DFT results

In2Ag2SeS3 (101) (C2) was studied in r2SCAN+rVV10, where its surface energy σ equals 0.57 J/m². BeSiAsP (010) (Cc) was studied in DFT-r2SCAN, where its surface energy σ equals 1.09 J/m². CdSr2TeO6 (P21/c) was studied in DD-r2SCANH with spin-orbit coupling, where its minimum direct energy gap less the fundamental gap with the dielectric-dependent hybrid DD-r²SCANH equals 0.03 eV. ordered Rb0.5K0.5S (P-62m) was studied in DFT-HSE06, where its calculated minimum direct band gap equals 2.83 eV. TaTiFeO6 (P42nm) was studied in r2SCAN+U, where its magnetization M equals 0.00 μ_B/atom. Within DFT-r2SCAN, Al3Mn (I4/mmm) is found to have a largest site-resolved magnetic moment of 2.91 μ_B, a magnetization of 0.00 T, a Fermi-level spin polarization magnitude of 0.00 % and an energy of the lowest non-ferromagnetic order relative to the ferromagnetic state of -40.9 meV per magnetic atom. AuTi2N (P63/mmc) was studied in DFT-r2SCAN, where its shear modulus equals 85 GPa and its E equals 222 GPa. Within DFT-r2SCAN, FeVSb (10-13) (P63/mmc) is found to have a surface energy σ of 0.78 J/m². Within AFQMC on cohesion (with the RPA's size correction), BaP3 (C2/m) is found to have an AFQMC cohesive energy of 3.91 eV/atom and a relative correlation contribution to the cohesive energy of 51 %. Experimentally, Cr2MnO4 (Fd-3m) has a density of 4.952 g/cm³ (spinel, X-ray). Cr2MnO4 (Fd-3m) was studied in r2SCAN+U, where its volumetric mass density equals 4.91 g/cm3. Within DFT-r2SCAN, CaBe2Ge2-type Pd2SrSb2 (201) is found to have a work function of 3.77 eV. Au2PdNd2 (11-3) (C2/m) was studied in DFT-r2SCAN, where its work function equals 3.35 eV. Ta2Zr3C5 (R-3m) was studied in DFT-r2SCAN, where its volumetric mass density equals 9.47 g/cm3, its formation energy with respect to competing phases equals 6 meV atom⁻¹, its cohesive energy (E_coh) equals 8.02 eV/atom and its N(E_F) equals 0.24 per eV per atom. Measurements on MgSiN2 (Pna21) find a density of 3.12 g/cm³ (X-ray density, X-ray powder diffraction). orthorhombic MgSiN2 was studied in DFT-r2SCAN, where its volumetric mass density equals 3.15 g/cm3, its formation energy with respect to competing phases equals -215 meV atom⁻¹ and its cohesive energy (E_coh) equals 5.36 eV/atom. Within r2SCAN+rVV10, vacancy-ordered double perovskite SnK2Cl6 (Fm-3m) is found to have a magnetization M of 0.00 μ_B/atom. Cr3Sr5F19 (110) (P1) was studied in DFT-r2SCAN (remark: may be polar), where its surface energy σ equals 0.64 J/m². Within r2SCAN+rVV10, P2Cl4 (101) (P21/c) is found to have a surface energy σ of 0.12 J/m². Within DFT-r2SCAN, the (001) surface of Ca2PbSiN4 (I-42m) is found to have a surface energy σ of 0.83 J/m². double perovskite ScCa2SbO6 (010) was studied in DFT-r2SCAN, where its surface energy σ equals 1.52 J/m². Within DFT-r2SCAN, SnPtMg (F-43m) is found to have a formation energy of -0.73 eV/atom. RuHf6Sb2 (11-20) (P-62m) was studied in DFT-r2SCAN, where its surface energy σ equals 1.64 J/m². Within r2SCAN+rVV10, cubic antiperovskite Mg3SbN (100) is found to have a VBM depth below vacuum of 4.85 eV. Within DFT-r2SCAN, TcCu2I6 (R-3) is found to have a shear modulus of 7 GPa and an E of 18 GPa. MnCu2SiTe4 (I-42m) was studied in DFT-r2SCAN, where its shear modulus equals 23 GPa and its E equals 60 GPa. BiIn8P7 (F-43m) was studied in r2SCAN+rVV10, where its volumetric mass density equals 5.20 g/cm3, its formation energy with respect to competing phases equals 47 meV atom⁻¹ and its cohesive energy (E_coh) equals 3.30 eV/atom. NiSrH3 (Pm-3m) was studied in DFT-r2SCAN (remark: the crystal is unstable), where its H2 release energy equals 0.60 eV per molecule. Within DFT-r2SCAN, Ca5Si2N6 (11-2) (C2/m) is found to have a VBM depth below vacuum of 2.79 eV. Within a search for hops corrected in HSE06 (with a learned potential, which alone relaxed some or all structures), GaFe2CuTe4 (I-42m) (ion: Cu, by: vacancy, directions: 1) (remark: here with no correction for the supercell's size) is found to have an E_m(V_Cu) along the lowest-barrier path (HSE06) of 1.16 eV. Within DFT-r2SCAN, the (0001) surface of YNi3 (R-3m) is found to have a work function of 3.06 eV. Within r2SCAN+rVV10, chalcopyrite AlCuTe2 (112) (remark: may be polar) is found to have a surface energy σ of 0.62 J/m². Within DFT-r2SCAN, Rh7Ba3B2 (R-3m) is found to have a shear modulus of 42 GPa and an E of 112 GPa. Within DFT-r2SCAN, Nb2LaRb2O7 (100) (Cmcm) is found to have a work function of 1.70 eV.